When InAl3As2Sb2 [R3m] (+3% biaxial strain in the (0001) plane) is calculated with r2SCAN+SOC, the strain-induced change in total energy is 18.96 meV/atom and the mean in-plane stress σ<sub>∥</sub> (positive = tensile) is 3.512 GPa.
When cubic InN (under biaxial strain of +1.2% in the (001) plane) is calculated with r2SCAN, the strain-induced change in total energy is 1.709 meV/atom and the mean in-plane stress σ<sub>∥</sub> (positive = tensile) is 1.543 GPa.
When Ga2AlAs3 [I-4m2] (-1% biaxial strain in the (001) plane) is calculated with PET-OMAD-S (machine-learned potential), the strain-induced change in total energy is 1.410 meV/atom and the mean in-plane stress σ<sub>∥</sub> (positive = tensile) is -1.003 GPa.
When KSrCO<sub>3</sub>F [P-6m2] (under biaxial strain of -3% in the (0001) plane) is calculated with r2SCAN, the strain-induced change in total energy is 14.08 meV/atom and the mean in-plane stress σ<sub>∥</sub> (positive = tensile) is -4.643 GPa.
When MgCdZn<sub>4</sub>Se<sub>2</sub>Te<sub>4</sub> [C222] (under +2.4% shear between [100] and [010]) is calculated with r2SCAN, the strain-induced change in total energy is 1.328 meV/atom and the shear stress component is 0.626 GPa.
We ran MACE-MPA-0 (machine-learned potential) on Cu<sub>3</sub>N [Pm-3m] (uniaxially strained by +1.5% along [111]) and found that its strain-induced change in total energy is 0.590 meV/atom and its uniaxial stress σ (positive in tension) is 0.950 GPa.
When Nb<sub>3</sub>MoRu<sub>2</sub> [Cmmm] (under biaxial strain of -0.75% in the (001) plane) is calculated with PET-MAD-S 1.6 (machine-learned potential), the strain-induced change in total energy is 2.024 meV/atom and the mean in-plane stress σ<sub>∥</sub> (positive = tensile) is -2.721 GPa.
When ZnGeN<sub>2</sub> [R-3m] ((10-10) biaxial strain, ε<sub>∥</sub> = +2%, ε<sub>⊥</sub> = 0) is calculated with PBEsol, the strain-induced change in total energy is 10.64 meV/atom and the mean in-plane stress σ<sub>∥</sub> (positive = tensile) is 9.480 GPa.